First-principles data

formula & case & method & result \\
\hline
gaseous AlH(OtBu)⁻ & singlet, anion of: (tert-butoxo)hydridoaluminium & ωB97X-D3(BJ) & Hirshfeld charge on Al -0.25 e; Hirshfeld partial charge on the terminal hydrogen bound to the central aluminum -0.27 e; Hirshfeld partial charge of the tert-butoxo ligand -0.49 e \\
gaseous AlH2(NH2) & name: amidodihydridoaluminium & ωB97X-D3(BJ) & Hirshfeld charge on Al 0.50 e; Hirshfeld charge per terminal H on the central Al atom -0.16 e; Hirshfeld partial charge on the amido ligand -0.18 e \\